Computed values

When YZr2B6 (yttrium zirconium boride) in P6/mmm, #191 is calculated with optB86b-vdW, the formation enthalpy is -0.91 eV atom⁻¹.
We ran DFT-PBEsol on intermetallic MgHfPd2 in Fm-3m, #225 (+1% biaxial strain in the (111) plane) and found that its electronic DOS in a window of about ±0.2 eV centered on the Fermi energy is 0.577 states/eV per atom, its average Fermi velocity is 6.043 10⁵ m/s, its strain energy is 2.301 meV/atom and its avg. in-plane stress (+ = tension) is 2.217 GPa.
When SiGe9 in I-4m2, #119 (-1.6% uniaxial strain along [110]) is calculated with DFT-r2SCAN (remark: without LO-TO splitting), the highest-frequency Γ mode without LO–TO splitting is 402 cm⁻¹.
We ran DFT-HSE06 on SrPb2O2I2 in C2/m (+1% biaxial strain in the (001) plane) and found that its calculated energy band gap is 3.29 eV.
When La3Sb2Se in P-3m1, #164 is calculated with WC, the atomic volume is 31.8 Å3/atom.
We ran MACE-MPA-0 (machine-learned potential) on LaOF in P4/nmm, #129 (remark: without LO-TO splitting) and found that its highest-frequency Γ mode without LO–TO splitting is 488 cm⁻¹.
We ran DFT-PBEsol on Pt2CdCu in P4mm (remark: without LO-TO splitting) and found that its highest-frequency Γ mode without LO–TO splitting is 213 cm⁻¹.
When LaYSiSe in R3m is calculated with DFT-PBEsol, the formation enthalpy is -1.34 eV atom⁻¹.